DFT results

Compound	Space group	Case	Method	Remark	Result
(11-20)-oriented NbMoN2 surface	P-6m2	8.7 Å thick layer	PBEsol	-	vacuum work function 4.20 eV
AgCuCl2	P3m1	-	PBEsol	-	cell volume per atom 21.2 Å³ per atom
ordered W0.5Mo0.5STe	Cm	aluminum-for-molybdenum substitution (Al(Mo)), substituted fraction x = 1/6	PET-OMat-S+D3(BJ) (machine-learned potential)	-	substitution energy 1.85 eV
ordered In0.25Ga0.75Te0.375Se0.625	P3m1	tin-for-gallium substitution (Sn(Ga)) (site 1 of 6), 5.56% Sn-doped	PBE+D3(BJ)	doubtful	total spin magnetic moment of the cell 0.332 Bohr magnetons; maximum site-projected spin moment 0.039 Bohr magnetons